DFT results

- ordered TaAs₀.₂₅P₀.₇₅ in Cm, no. 8: AM05 calculated band-gap energy 0.0 eV